Simulation summary

Task: estimate the r2SCAN result for SnSi3 (space group P-3m1) (at 4.5 GPa).
Answer: lattice parameter a 3.953 angstrom, c-axis length 13.16 angstrom, calculated density 3.784 g cm⁻³, mean nearest-neighbour distance 2.380 angstrom, d_min(Sn–first shell) 2.489 angstrom and d_max from Sn to its first coordination shell 2.560 angstrom

Q: What does r2SCAN give for β-Mg2Si?
A: The lattice parameter a is 6.338 angstrom, the calculated density is 2.001 g cm⁻³ and the mean nearest-neighbour distance is 2.744 angstrom.
Measurements on it find a = 6.338 Å (cubic) and a density of 1.94 g/cm³ (fluorite, 293 K).

Q: What does r2SCAN+rVV10 give for W2Se3Te (space group P3m1)?
A: The lattice parameter a is 3.356 angstrom, the c-axis length is 13.42 angstrom, the calculated density is 9.289 g cm⁻³, the mean nearest-neighbour distance is 2.566 angstrom, the d_min(Te–first shell) is 2.703 angstrom and the d_max from Te to its first coordination shell is 2.703 angstrom.

Q: What does r2SCAN give for the Fe-Ni compound FeNi4 (space group Immm) (-1.5% (100) biaxial strain)?
A: The lattice parameter a is 2.507 angstrom, the cell parameter along the b axis is 3.448 angstrom, the c-axis length is 12.24 angstrom, the calculated density is 9.119 g cm⁻³, the mean nearest-neighbour distance is 2.427 angstrom and the d_min(Ni–first shell) is 2.417 angstrom.
In experiments on unstrained Fe0.2Ni0.8 (alloy, fcc, Fm-3m), the density is 8.65 g/cm³ (298 K).

Q: What does PBEsol give for the Ta-Mo compound Ta2Mo (space group P-3m1)?
A: The lattice parameter a is 4.568 angstrom, the c-axis length is 5.559 angstrom, the calculated density is 15.14 g cm⁻³ and the mean nearest-neighbour distance is 2.767 angstrom.

Task: estimate the HSE06 result for Al2InGa2As5 (aluminum indium gallium arsenide) (space group Cm) (+2.4% (010) biaxial strain).
Answer: lattice parameter a 21.70 angstrom, cell parameter along the b axis 4.024 angstrom, c-axis length 5.904 angstrom, calculated density 4.571 g cm⁻³, mean nearest-neighbour distance 2.503 angstrom and d_min(In–first shell) 2.620 angstrom

Task: estimate the HSE06 result for Cd5Se3Te2 (space group R3m) (+0.75% axial strain in the [0001] direction).
Answer: lattice parameter a 4.453 angstrom, c-axis length 55.11 angstrom, calculated density 5.549 g cm⁻³, mean nearest-neighbour distance 2.698 angstrom, d_min(Se–first shell) 2.661 angstrom and d_max from Se to its first coordination shell 2.702 angstrom

Q: What does HSE06 give for WO3 (tungsten oxide) (space group Pbcm)?
A: The lattice parameter a is 3.906 angstrom, the cell parameter along the b axis is 7.657 angstrom, the c-axis length is 7.423 angstrom, the calculated density is 6.936 g cm⁻³, the mean nearest-neighbour distance is 1.786 angstrom and the average bond length from W to its 6 closest atoms is 1.924 angstrom.
When WO3 (P21/c) is measured, the density is 7.3 g/cm³.

Q: What does r2SCAN give for the Au-Cu compound Au2Cu (space group I4/mmm)?
A: The lattice parameter a is 2.889 angstrom, the c-axis length is 11.18 angstrom, the calculated density is 16.28 g cm⁻³ and the mean nearest-neighbour distance is 2.674 angstrom.

Q: What does HSE06 give for Cs2SnCl4Br2 (space group I4/mmm)?
A: The lattice parameter a is 7.728 angstrom, the c-axis length is 10.65 angstrom, the calculated density is 3.583 g cm⁻³, the mean nearest-neighbour distance is 2.792 angstrom and the mean nearest-neighbour distance of Br is 2.603 angstrom.

Q: What does r2SCAN+rVV10 give for 4H-SnSe2 (space group P63mc)?
A: The lattice parameter a is 3.825 angstrom, the c-axis length is 12.46 angstrom, the calculated density is 5.821 g cm⁻³ and the mean nearest-neighbour distance is 2.713 angstrom.
Experimentally, SnSe2 (trigonal, P-3m1) has a density of 6.01 g/cm³.

Task: estimate the r2SCAN result for SrNiSi2 (strontium nickel silicide) (space group R-3m).
Answer: lattice parameter a 3.909 angstrom, c-axis length 17.16 angstrom, calculated density 4.441 g cm⁻³ and mean nearest-neighbour distance 2.551 angstrom

Task: estimate the r2SCAN result for Cu3Au-type PdCu3 (4.5 GPa).
Answer: lattice parameter a 3.641 angstrom, calculated density 10.22 g cm⁻³, mean nearest-neighbour distance 2.575 angstrom, d_min(Cu–first shell) 2.575 angstrom, d_max from Cu to its first coordination shell 2.575 angstrom and relative volume change -2.473 %
Measurements on PdCu3 (L1_2 (AuCu3 type), Pm-3m) at ambient pressure find a = 3.7 Å (composition approximate).

Task: estimate the HSE06 result for RbBrF2 (space group P63/mmc).
Answer: lattice parameter a 4.592 angstrom, c-axis length 12.24 angstrom, calculated density 3.020 g cm⁻³, mean nearest-neighbour distance 2.188 angstrom, d_min(Br–first shell) 1.960 angstrom and d_max from Br to its first coordination shell 1.960 angstrom

Task: estimate the r2SCAN result for CdZn3W4O16 (space group P2) (-1% biaxial strain in the (100) plane).
Answer: lattice parameter a 6.876 angstrom, cell parameter along the b axis 5.725 angstrom, c-axis length 6.856 angstrom, calculated density 8.004 g cm⁻³, mean nearest-neighbour distance 1.869 angstrom and d_min(O–first shell) 1.783 angstrom

Q: What does r2SCAN+D3(BJ) give for AlSeCl7 (space group P1) (6 GPa)?
A: The lattice parameter a is 5.840 angstrom, the cell parameter along the b axis is 7.610 angstrom, the c-axis length is 8.965 angstrom, the calculated density is 3.049 g cm⁻³, the mean nearest-neighbour distance is 2.129 angstrom and the d_min(Se–first shell) is 2.144 angstrom.

Q: What does PBEsol give for the Zr-Ag-Zn-In compound ZrAgZnIn (space group Cmm2)?
A: The lattice parameter a is 4.374 angstrom, the cell parameter along the b axis is 4.381 angstrom, the c-axis length is 7.628 angstrom, the calculated density is 8.617 g cm⁻³, the mean nearest-neighbour distance is 2.799 angstrom and the average bond length from Zr to its 12 closest atoms is 3.028 angstrom.

Q: What does PBEsol give for Mn3FeAl4 (space group P4/mmm)?
A: The lattice parameter a is 2.830 angstrom, the c-axis length is 12.20 angstrom, the calculated density is 5.585 g cm⁻³, the mean nearest-neighbour distance is 2.497 angstrom, the d_min(Mn–first shell) is 2.538 angstrom and the d_max from Mn to its first coordination shell is 3.123 angstrom.

Q: What does r2SCAN give for the Mg-Ti-Sn compound Mg2TiSn (space group P4/mmm)?
A: The lattice parameter a is 4.230 angstrom, the c-axis length is 4.411 angstrom, the calculated density is 4.526 g cm⁻³ and the mean nearest-neighbour distance is 2.991 angstrom.

Task: estimate the r2SCAN result for Cu2HgGeS2Te2 (space group C2) (-1% biaxial strain in the (010) plane).
Answer: lattice parameter a 12.40 angstrom, cell parameter along the b axis 5.910 angstrom, c-axis length 5.788 angstrom, calculated density 6.276 g cm⁻³, mean nearest-neighbour distance 2.400 angstrom and d_min(Te–first shell) 2.590 angstrom

Q: What does r2SCAN give for Cd4S3Se (space group Cm)?
A: The lattice parameter a is 15.51 angstrom, the cell parameter along the b axis is 4.208 angstrom, the c-axis length is 7.284 angstrom, the calculated density is 4.945 g cm⁻³, the mean nearest-neighbour distance is 2.559 angstrom and the conventional unit cell angle β is 118.0 degrees.

Task: estimate the PBEsol result for AuAsTe4 (space group C2/m) (-1.5% axial strain in the [100] direction).
Answer: lattice parameter a 12.41 angstrom, cell parameter along the b axis 4.246 angstrom, c-axis length 7.072 angstrom, calculated density 8.334 g cm⁻³, mean nearest-neighbour distance 2.832 angstrom and d_min(Au–first shell) 2.810 angstrom

Task: estimate the r2SCAN result for ScInAl2N4 (scandium indium aluminum nitride) (space group C2/m) (-0.8% (100) biaxial strain).
Answer: lattice parameter a 10.24 angstrom, cell parameter along the b axis 3.039 angstrom, c-axis length 5.218 angstrom, calculated density 5.598 g cm⁻³, mean nearest-neighbour distance 2.101 angstrom and d_min(In–first shell) 2.248 angstrom

Task: estimate the r2SCAN result for In3AlSb2As2 (space group R3m) (+1.2% (0001) biaxial strain).
Answer: lattice parameter a 4.454 angstrom, c-axis length 43.01 angstrom, calculated density 5.157 g cm⁻³, mean nearest-neighbour distance 2.657 angstrom, d_min(Sb–first shell) 2.779 angstrom and d_max from Sb to its first coordination shell 2.829 angstrom

Task: estimate the r2SCAN result for A15 V3Au.
Answer: lattice parameter a 4.845 angstrom, calculated density 10.22 g cm⁻³, mean nearest-neighbour distance 2.494 angstrom and average bond length from Au to its 12 closest atoms 2.708 angstrom
When it is measured, a = 4.88 Å (A15).